hexagonal Ta2CrN3 (P-62m, no. 189), under an applied pressure of 6 GPa
functional: GGA-PBEsol
density of states within about 0.2 eV of the Fermi level: 0.310 states/eV per atom
spin polarisation near the Fermi level: 60.79 %
largest spin moment on one atom: 1.587 μB

trigonal SnGePb4 (P3m1, no. 156), under an applied pressure of 0.5 GPa
functional: MS2
density of states within about 0.2 eV of the Fermi level: 0.217 states/eV per atom

orthorhombic AuGaOSe (Pmm2, no. 25), under an applied pressure of 2 GPa
functional: r2SCAN+D4
density of states within about 0.2 eV of the Fermi level: 0.374 states/eV per atom

CuSn4AuBi4 (C2), +1.6% biaxial strain in the (001) plane
functional: PBE+D3(BJ)
density of states within about 0.2 eV of the Fermi level: 0.533 states/eV per atom

rhombohedral NbBSi2 (R3m, no. 160)
functional: optB88-vdW
density of states within about 0.2 eV of the Fermi level: 0.401 states/eV per atom
mean Fermi velocity: 5.439 10⁵ m/s

PbIrPAs (P3m1), +2% biaxial strain in the (0001) plane
functional: GGA-PBEsol
density of states within about 0.2 eV of the Fermi level: 0.473 states/eV per atom
mean Fermi velocity: 5.840 10⁵ m/s
energy relative to the unstrained cell: 8.675 meV/atom
mean in-plane stress, positive in tension: 2.749 GPa

InScNiO4 (I4mm)
functional: GGA-PBEsol
density of states within about 0.2 eV of the Fermi level: 0.265 states/eV per atom
spin polarisation near the Fermi level: -45.94 %
largest spin moment on one atom: 0.372 μB

trigonal MnCoNi (P3m1, no. 156), +3% equibiaxial strain in (0001)
functional: GGA-PBEsol
density of states within about 0.2 eV of the Fermi level: 1.503 states/eV per atom
mean Fermi velocity: 2.554 10⁵ m/s
spin polarisation near the Fermi level: 4.32 %
largest spin moment on one atom: 0.945 μB
mean in-plane stress, positive in tension: 14.83 GPa

cubic perovskite strontium ferrate(IV) (Pm-3m, no. 221)
functional: GGA-PBEsol
density of states within about 0.2 eV of the Fermi level: 0.225 states/eV per atom
spin polarisation near the Fermi level: -29.43 %
largest spin moment on one atom: 2.780 μB
observed: ordered moment 2.7 μB (perovskite, for Fe, 77 K, helical spin structure)

tetragonal NiCuAl2 (P4/mmm, no. 123), +1% equibiaxial strain in (100)
functional: GGA-PBEsol
density of states within about 0.2 eV of the Fermi level: 0.224 states/eV per atom
mean Fermi velocity: 9.213 10⁵ m/s
energy relative to the unstrained cell: 1.471 meV/atom
mean in-plane stress, positive in tension: 1.878 GPa

orthorhombic Pd4Pt2Si3 (Amm2, no. 38)
functional: GGA-PBEsol
density of states within about 0.2 eV of the Fermi level: 0.190 states/eV per atom

HgZnSb (P4/nmm)
functional: GGA-PBE
remark: doubtful
density of states within about 0.2 eV of the Fermi level: 0.287 states/eV per atom